Computed values

With r2SCAN meta-GGA, we obtain for TaNb6WC4 (P3m1) (-1% biaxial strain in the (0001) plane) a lattice parameter along the a axis of 3.090 Å, a c of 19.82 Å, a density ρ of 9.831 g/cm^3, a mean nearest-neighbour (NN) spacing of 2.173 Å, a shortest center-to-vertex distance in the W coordination polyhedron of 2.126 Å and a longest W bond length in the first coordination shell of 2.126 Å.
With r2SCAN meta-GGA, we obtain for MgHg7S4Se4 (P3m1) a lattice parameter along the a axis of 4.263 Å, a c of 27.92 Å, a density ρ of 7.077 g/cm^3, a mean nearest-neighbour (NN) spacing of 2.591 Å, a shortest center-to-vertex distance in the Se coordination polyhedron of 2.590 Å and a longest Se bond length in the first coordination shell of 2.695 Å.